DFT results

Crystal & Symmetry & Functional & Result \\
\hline
V2CuC & R3m & PET-OMAD-S (machine-learned potential) & Hill-averaged shear modulus G_H 77.67 GPa; aggregate Young's modulus Y (VRH) 203.3 GPa; C11 297.7 GPa; C12 111.0 GPa; C13 125.9 GPa; C33 276.5 GPa \\
Cs6Ag3AuI2 & I4mm, #107 & MACE-MPA-0+D3(BJ) (machine-learned potential) & Hill-averaged shear modulus G_H 7.16 GPa; aggregate Young's modulus Y (VRH) 17.75 GPa; ω_max(Γ) of the simulation cell 77.37 cm-1; mixing enthalpy with respect to P4/mmm Cs3Au2I and P4/mmm Cs3Ag2I 1.023 meV per atom; ν_H 0.239; speed of sound (longitudinal, polycrystalline) 2.029 km/s \\
Bi2Sb2S2Te3Se & Cm, #8 & SevenNet-0+D3(BJ) (machine-learned potential) & Hill-averaged shear modulus G_H 10.93 GPa; aggregate Young's modulus Y (VRH) 29.85 GPa; ω_max(Γ) of the simulation cell 221.8 cm-1; mixing enthalpy with respect to Cm BiSbSTe2 and Cm BiSbSSe2 9.900 meV per atom; ν_H 0.366 \\
Ca2HfZrSb3P & Pm, #6 & PET-MAD-S 1.6 (machine-learned potential) & Hill-averaged shear modulus G_H 39.52 GPa; aggregate Young's modulus Y (VRH) 97.86 GPa; ω_max(Γ) of the simulation cell 253.7 cm-1; mixing enthalpy with respect to P2/m Ca2HfZrSb4 and P2/m Ca2HfZrP4 33.66 meV per atom; ν_H 0.238; speed of sound (longitudinal, polycrystalline) 4.408 km/s \\
Cu3In2AlO6 & C2/m & PET-OMat-S (machine-learned potential) & Hill-averaged shear modulus G_H 54.09 GPa; aggregate Young's modulus Y (VRH) 143.2 GPa; ν_H 0.324; speed of sound (longitudinal, polycrystalline) 5.938 km/s; transverse wave speed c_T in a polycrystalline solid 3.031 km/s; Debye temperature derived from elastic moduli 432.6 K \\
ZnIn4As4Se & R3m & PBEsol & Hill-averaged shear modulus G_H 25.65 GPa; aggregate Young's modulus Y (VRH) 66.72 GPa; C11 95.49 GPa; C12 39.64 GPa; C13 32.53 GPa; C33 102.2 GPa \\
calcium orthogermanate & Pbam, #55 & SevenNet-0 (machine-learned potential) & Hill-averaged shear modulus G_H 63.33 GPa; aggregate Young's modulus Y (VRH) 162.6 GPa; ν_H 0.284; speed of sound (longitudinal, polycrystalline) 7.076 km/s; transverse wave speed c_T in a polycrystalline solid 3.887 km/s; Debye temperature derived from elastic moduli 559.3 K \\
Al2Si2TeS & P2/m, #10 & LDA & Hill-averaged shear modulus G_H 19.43 GPa; aggregate Young's modulus Y (VRH) 49.74 GPa; ω_max(Γ) of the simulation cell 494.8 cm-1; ν_H 0.280; directional harmonic mean hole mass ⟨1/m_h*⟩⁻¹ 0.353 m_e; mixing enthalpy with respect to R-3m AlSiTe and R-3m AlSiS 0.652 meV per atom \\